Simulation summary

Within r2SCAN meta-GGA, monoclinic Zr4Mo2C3P3 (space group C2/c, no. 15) is found to have an occupied P 3p band center relative to the Fermi level of -3.64 eV.
monoclinic Sr2InBiAs (space group P2_1/m, no. 11) was studied in r2SCAN+rVV10, where its occupied Bi 6p band center relative to the Fermi level equals -2.19 eV, its electron occupation of the 4s subshell per arsenic atom equals 1.7, its occupied As 4s band center relative to the Fermi level equals -10.70 eV, its electron occupation of the 4p subshell per arsenic atom equals 4.6 and its occupied As 4p band center relative to the Fermi level equals -2.43 eV.
tetragonal BaIn2As (space group P4mm, no. 99) was studied in r2SCAN+rVV10, where its occupied As 4s band center relative to the Fermi level equals -10.60 eV, its electron occupation of the 4p subshell per arsenic atom equals 4.1 and its occupied As 4p band center relative to the Fermi level equals -2.64 eV.
rhombohedral K3Ce3TiS8 (space group R-3m, no. 166) was studied in r2SCAN+rVV10, where its occupied Ti 3d band center relative to the Fermi level equals -3.70 eV, its electron occupation of the 3p subshell per sulfur atom equals 4.8 and its occupied S 3p band center relative to the Fermi level equals -3.14 eV.
rhombohedral Pu7SeBr12 (space group R-3, no. 148) was studied in r2SCAN+U, where its occupied Br 4p band center relative to the Fermi level equals -5.06 eV.
Within r2SCAN+rVV10, triclinic AuGeTe (space group P1, no. 1) is found to have an occupied Te 5s band center relative to the Fermi level of -12.02 eV, an electron occupation of the 5p subshell per tellurium atom of 4.3 and an occupied Te 5p band center relative to the Fermi level of -3.64 eV.
tetragonal ThBi2 (space group P4/nmm, no. 129) was studied in r2SCAN+rVV10, where its occupied Bi 6p band center relative to the Fermi level equals -2.29 eV.
monoclinic La6AsTe5 (space group C2/m, no. 12) was studied in r2SCAN+rVV10, where its occupied As 4p band center relative to the Fermi level equals -2.83 eV, its electron occupation of the 5s subshell per tellurium atom equals 1.6, its occupied Te 5s band center relative to the Fermi level equals -12.17 eV, its electron occupation of the 5p subshell per tellurium atom equals 4.4 and its occupied Te 5p band center relative to the Fermi level equals -3.92 eV.
Within r2SCAN+rVV10, monoclinic Y4BiAsTe2 (space group P2/m, no. 10) is found to have an occupied Te 5p band center relative to the Fermi level of -4.27 eV.
Within r2SCAN+rVV10, La6Ge2BiSe3 (space group C2/m) is found to have an occupied Se 4p band center relative to the Fermi level of -3.92 eV.
Within r2SCAN meta-GGA, monoclinic Hf2Cr4Ge3C3 (space group C2/c, no. 15) is found to have an occupied Ge 4p band center relative to the Fermi level of -4.03 eV, an electron occupation of the 2p subshell per carbon atom of 3.3 and an occupied C 2p band center relative to the Fermi level of -4.52 eV.
rhombohedral La8AsSe3S4 (space group R-3m, no. 166) was studied in r2SCAN+rVV10, where its occupied As 4p band center relative to the Fermi level equals -2.66 eV, its electron occupation of the 4p subshell per selenium atom equals 4.5, its occupied Se 4p band center relative to the Fermi level equals -4.24 eV, its electron occupation of the 3p subshell per sulfur atom equals 4.5 and its occupied S 3p band center relative to the Fermi level equals -4.71 eV.
rhombohedral ScHfAs2 (space group R-3m, no. 166) was studied in r2SCAN meta-GGA, where its occupied As 4p band center relative to the Fermi level equals -3.84 eV.
Within r2SCAN meta-GGA, cubic Fe4GaSb12 (space group Im-3, no. 204) is found to have an occupied Sb 5s band center relative to the Fermi level of -9.29 eV, an electron occupation of the 5p subshell per antimony atom of 3.3 and an occupied Sb 5p band center relative to the Fermi level of -3.10 eV.
Within r2SCAN meta-GGA, hexagonal Zr4SnC2Te (space group P-6m2, no. 187) is found to have an occupied C 2p band center relative to the Fermi level of -3.44 eV, an electron occupation of the 5s subshell per tellurium atom of 1.7, an occupied Te 5s band center relative to the Fermi level of -12.56 eV, an electron occupation of the 5p subshell per tellurium atom of 4.4 and an occupied Te 5p band center relative to the Fermi level of -4.23 eV.
hexagonal ordered Hf0.5Ti0.5As0.5P0.5 (space group P-6m2, no. 187) was studied in r2SCAN meta-GGA, where its occupied As 4p band center relative to the Fermi level equals -3.46 eV, its electron occupation of the 3p subshell per phosphorus atom equals 3.8 and its occupied P 3p band center relative to the Fermi level equals -4.34 eV.